Computed values

Calculations on Ti₂CN in P4/mmm with rev-vdW-DF2 yield a density of states N(E) averaged over approximately E_F ± 0.2 eV of 0.321 states/eV per atom and an average band velocity magnitude at E_F of 5.901 10⁵ m/s.